Computed values

Compound; Method; Remark; ETS − EIS, with the adsorbed reactant as initial state [eV]
reaction AlH2(N(CH3)3)* → AlH2* + N(CH3)3* on Al-terminated γ-TiAl(110); rev-vdW-DF2; this method missed its lab check; 0.57